DFT results

Formula, System, Theory, Remark, Result
O at the Σ11 (113)[1-10] symmetric tilt grain boundary in fcc Cu, "interstitial, 1.18 solute atoms per nm²", PBEsol + Landauer transport, the same calculation in r2SCAN missed its lab check on pure metals' clean boundaries; may not be converged, specific resistance added to the clean boundary's 0.109 fΩ m²; specific resistance 0.174 fΩ m²; mean electron reflection probability 16.5 %; Landauer conductance per area 0.9493 ×10¹⁵ S/m²
substitutional Cl on Ti sites at the (101) twin boundary in C54 TiSi2, "1.24 solute atoms per nm², with a the shortest axis and c the longest", LAK + Landauer transport, the same calculation in r2SCAN missed its lab check on pure metals' clean boundaries; may not be converged, specific resistance added to the clean boundary's 0.595 fΩ m²; specific resistance 1.56 fΩ m²; mean electron reflection probability 50.2 %; Landauer conductance per area 0.3220 ×10¹⁵ S/m²
Cu impurity in a Σ13 [-111](431) symmetric tilt boundary of BCC Mo, "substituting for Mo, 3.95 solute atoms per nm²", PBEsol + Landauer transport, the same calculation in r2SCAN missed its lab check on pure metals' clean boundaries; may not be converged, specific resistance added to the clean boundary's 0.061 fΩ m²; specific resistance 0.832 fΩ m²; mean electron reflection probability 50.5 %; Landauer conductance per area 0.6065 ×10¹⁵ S/m²
S-doped asymmetric (10 -6 -4 1)/(8 -6 -2 -9) grain boundary (70°) in hcp Ru, "lowest arrangement found, 3.97 solute atoms per nm²", PBEsol + Landauer transport, the same calculation in r2SCAN missed its lab check on pure metals' clean boundaries; the solute changed the boundary's structure; a lower structure may exist, specific resistance added to the clean boundary's 0.089 fΩ m²; specific resistance 0.851 fΩ m²; mean electron reflection probability (incident from the (10 -6 -4 1) grain) 54.5 %; mean electron reflection probability (incident from the (8 -6 -2 -9) grain) 60.0 %; Landauer conductance per area 0.6720 ×10¹⁵ S/m²
P segregated at the fcc Rh Σ5 (210)[001] symmetric tilt GB, "interstitial, 1.24 solute atoms per nm²", LAK + Landauer transport, the same calculation in r2SCAN missed its lab check on pure metals' clean boundaries; may not be converged, specific resistance added to the clean boundary's 0.020 fΩ m²; specific resistance 0.322 fΩ m²; mean electron reflection probability 43.3 %; Landauer conductance per area 1.344 ×10¹⁵ S/m²
F in an interstitial site of the Σ3 (111)[1-10] symmetric tilt boundary of CsCl-type RuAl, 1.62 solute atoms per nm², r²SCAN + Landauer transport, this method missed its lab check on pure metals' clean boundaries; may not be converged, specific resistance added to the clean boundary's -0.22 fΩ m²; specific resistance 1.29 fΩ m²; mean electron reflection probability 64.1 %; Landauer conductance per area 0.4988 ×10¹⁵ S/m²
substitutional Ag on Sc sites at the Σ5 (210)[001] STGB in L1₂ Al3Sc, 2.68 solute atoms per nm², r²SCAN + Landauer transport, this method missed its lab check on pure metals' clean boundaries; may not be converged, specific resistance added to the clean boundary's 0.8 fΩ m²; specific resistance 2.33 fΩ m²; mean electron reflection probability 57.3 %; Landauer conductance per area 0.2457 ×10¹⁵ S/m²
H at the Σ11 (113)[1-10] symmetric tilt grain boundary in fcc Ir, "interstitial, 8.16 solute atoms per nm²", PBEsol + Landauer transport, the same calculation in r2SCAN missed its lab check on pure metals' clean boundaries; may not be converged, specific resistance added to the clean boundary's 0.025 fΩ m²; specific resistance 0.304 fΩ m²; mean electron reflection probability 38.4 %; Landauer conductance per area 1.263 ×10¹⁵ S/m²
Mn replacing Ni at a (110) twin boundary in NiSi (MnP-type), 2.94 solute atoms per nm², r²SCAN + Landauer transport, this method missed its lab check on pure metals' clean boundaries; the functionals differ widely on the added resistance; what a magnetic solute adds depends strongly on the functional; the functionals differ on the solute's moment; may not be converged, specific resistance added to the clean boundary's 0.22 fΩ m²; specific resistance 1.39 fΩ m²; mean electron reflection probability 45.7 %; Landauer conductance per area 0.3287 ×10¹⁵ S/m²
N in an interstitial site of the Σ3 (111)[1-10] symmetric tilt boundary of CsCl-type NiAl, 7.04 solute atoms per nm², r²SCAN + Landauer transport, this method missed its lab check on pure metals' clean boundaries; may not be converged, specific resistance added to the clean boundary's 0.318 fΩ m²; specific resistance 1.02 fΩ m²; mean electron reflection probability 52.3 %; Landauer conductance per area 0.5143 ×10¹⁵ S/m²
Ti_Co substitution at the Σ11 (113)[1-10] STGB in CaF2-type CoSi2, 1.07 solute atoms per nm², r²SCAN + Landauer transport, this method missed its lab check on pure metals' clean boundaries; may not be converged, specific resistance added to the clean boundary's -0.18 fΩ m²; specific resistance 1.80 fΩ m²; mean electron reflection probability 59.1 %; Landauer conductance per area 0.3277 ×10¹⁵ S/m²
C11b MoSi2 (112)[1-10] symmetric tilt GB with W on Si sites, 1.22 solute atoms per nm², PBEsol + Landauer transport, "the same calculation in r2SCAN missed its lab check on pure metals' clean boundaries; may not be converged; sensitive to the cell, as the crystal has few channels", specific resistance added to the clean boundary's -5.1 fΩ m²; specific resistance 8.65 fΩ m²; mean electron reflection probability 55.5 %; Landauer conductance per area 0.06420 ×10¹⁵ S/m²